First-principles data

Ti<sub>8</sub>VBi<sub>2</sub> intermetallic [C2/m]
functional: r²SCAN
mean net atomic charge of Ti from Bader analysis: 0.49 e
mean net atomic charge of V from Bader analysis: -0.86 e
mean net atomic charge of Bi from Bader analysis: -1.54 e

Ni3Al15Ge4 [Im-3m]
functional: r²SCAN
mean net atomic charge of Ni from Bader analysis: -4.20 e
mean net atomic charge of Al from Bader analysis: 1.41 e
mean net atomic charge of Ge from Bader analysis: -2.14 e

Cu<sub>3</sub>Au<sub>2</sub>Zn<sub>8</sub> intermetallic [Cmmm]
functional: r²SCAN
mean net atomic charge of Cu from Bader analysis: -0.26 e
mean net atomic charge of Au from Bader analysis: -0.83 e
mean net atomic charge of Zn from Bader analysis: 0.30 e

rubidium silver manganese sulfide Rb<sub>2</sub>AgMnS<sub>4</sub> [Fddd]
functional: r²SCAN+rVV10
mean net atomic charge of Rb from Bader analysis: 0.84 e
mean net atomic charge of Ag from Bader analysis: 0.35 e
mean net atomic charge of Mn from Bader analysis: 1.16 e
mean net atomic charge of S from Bader analysis: -0.80 e

lead actinium silver fluoride PbAcAg<sub>2</sub>F<sub>8</sub> [P-1]
functional: r²SCAN
mean net atomic charge of Ag from Bader analysis: 1.05 e
mean net atomic charge of Pb from Bader analysis: 1.64 e
mean net atomic charge of Ac from Bader analysis: 2.49 e
mean net atomic charge of F from Bader analysis: -0.78 e

C<sub>3</sub>H<sub>9</sub>Cl<sub>2</sub>N<sub>5</sub> [P-1]
functional: r²SCAN+rVV10
mean net atomic charge of C from Bader analysis: 0.71 e
mean net atomic charge of H from Bader analysis: 0.45 e
mean net atomic charge of N from Bader analysis: -0.94 e
mean net atomic charge of Cl from Bader analysis: -0.75 e

HfCoRhAl intermetallic [F-43m]
functional: r²SCAN
mean net atomic charge of Hf from Bader analysis: 1.61 e
mean net atomic charge of Co from Bader analysis: -0.89 e
mean net atomic charge of Rh from Bader analysis: -2.21 e
mean net atomic charge of Al from Bader analysis: 1.49 e

CaLaCuTeS<sub>2</sub> [Cmcm]
functional: r²SCAN+rVV10
mean net atomic charge of Ca from Bader analysis: 1.53 e
mean net atomic charge of La from Bader analysis: 1.83 e
mean net atomic charge of Cu from Bader analysis: 0.24 e
mean net atomic charge of Te from Bader analysis: -1.06 e
mean net atomic charge of S from Bader analysis: -1.27 e

LiAg3Mn2O6 [C2/m]
functional: r²SCAN+U
mean net atomic charge of Li from Bader analysis: 0.90 e
mean net atomic charge of Ag from Bader analysis: 0.55 e
mean net atomic charge of Mn from Bader analysis: 2.00 e
mean net atomic charge of O from Bader analysis: -1.09 e

strontium calcium uranium oxide SrCaU<sub>2</sub>O<sub>8</sub> [R-3m]
functional: r²SCAN
mean net atomic charge of Sr from Bader analysis: 1.64 e
mean net atomic charge of Ca from Bader analysis: 1.63 e
mean net atomic charge of U from Bader analysis: 2.99 e
mean net atomic charge of O from Bader analysis: -1.16 e

Zr<sub>3</sub>Mn intermetallic [Immm]
functional: r²SCAN
mean net atomic charge of Zr from Bader analysis: 0.32 e
mean net atomic charge of Mn from Bader analysis: -0.97 e

TiCo<sub>4</sub>Ga intermetallic [F-43m]
functional: r²SCAN
mean net atomic charge of Ti from Bader analysis: 1.41 e
mean net atomic charge of Co from Bader analysis: -0.37 e
mean net atomic charge of Ga from Bader analysis: 0.05 e

NASICON-type CsHf<sub>2</sub>(PO<sub>4</sub>)<sub>3</sub>
functional: r²SCAN
mean net atomic charge of Cs from Bader analysis: 0.91 e
mean net atomic charge of Hf from Bader analysis: 2.86 e
mean net atomic charge of P from Bader analysis: 3.91 e
mean net atomic charge of O from Bader analysis: -1.53 e

EuLuPd2 [P4/mmm]
functional: r²SCAN
mean net atomic charge of Eu from Bader analysis: 1.19 e
mean net atomic charge of Lu from Bader analysis: 1.61 e
mean net atomic charge of Pd from Bader analysis: -1.40 e

Sr2Rh2Cu [Immm]
functional: r²SCAN
mean net atomic charge of Sr from Bader analysis: 1.27 e
mean net atomic charge of Rh from Bader analysis: -1.08 e
mean net atomic charge of Cu from Bader analysis: -0.38 e

Cs<sub>3</sub>VO(CO<sub>3</sub>)(O<sub>2</sub>)<sub>2</sub> [Cm]
functional: r²SCAN
mean net atomic charge of Cs from Bader analysis: 0.90 e
mean net atomic charge of V from Bader analysis: 2.22 e
mean net atomic charge of C from Bader analysis: 2.33 e
mean net atomic charge of O from Bader analysis: -0.91 e

Ag<sub>2</sub>Au<sub>3</sub>In intermetallic [Pmmn]
functional: r²SCAN
mean net atomic charge of Ag from Bader analysis: 0.06 e
mean net atomic charge of Au from Bader analysis: -0.28 e
mean net atomic charge of In from Bader analysis: 0.72 e

lithium copper fluoride Li<sub>2</sub>CuF<sub>5</sub> [C2/c]
functional: r²SCAN
mean net atomic charge of Li from Bader analysis: 0.92 e
mean net atomic charge of Cu from Bader analysis: 1.76 e
mean net atomic charge of F from Bader analysis: -0.72 e

cesium sodium zirconium telluride Cs<sub>2</sub>Na<sub>2</sub>ZrTe<sub>4</sub> [C222]
functional: r²SCAN+rVV10
mean net atomic charge of Cs from Bader analysis: 0.81 e
mean net atomic charge of Na from Bader analysis: 0.82 e
mean net atomic charge of Zr from Bader analysis: 1.68 e
mean net atomic charge of Te from Bader analysis: -1.23 e

TiNb3 [P4/mmm]
functional: r²SCAN
mean net atomic charge of Ti from Bader analysis: 0.79 e
mean net atomic charge of Nb from Bader analysis: -0.26 e

rubidium cerium nickel selenide RbCeNiSe<sub>3</sub> [Cmcm]
functional: r²SCAN+rVV10
mean net atomic charge of Rb from Bader analysis: 0.81 e
mean net atomic charge of Ce from Bader analysis: 1.80 e
mean net atomic charge of Ni from Bader analysis: 0.42 e
mean net atomic charge of Se from Bader analysis: -1.01 e

rhodium palladium silicide Rh<sub>4</sub>Pd<sub>5</sub>Si<sub>4</sub> [I4/m]
functional: r²SCAN
mean net atomic charge of Rh from Bader analysis: -0.56 e
mean net atomic charge of Pd from Bader analysis: -0.29 e
mean net atomic charge of Si from Bader analysis: 0.92 e

cesium rhodium oxide Cs<sub>2</sub>RhO<sub>3</sub> [Cmcm]
functional: r²SCAN+rVV10
mean net atomic charge of Cs from Bader analysis: 0.87 e
mean net atomic charge of Rh from Bader analysis: 1.16 e
mean net atomic charge of O from Bader analysis: -0.97 e

UPt2 [Cmcm]
functional: r²SCAN
mean net atomic charge of U from Bader analysis: 1.76 e
mean net atomic charge of Pt from Bader analysis: -0.88 e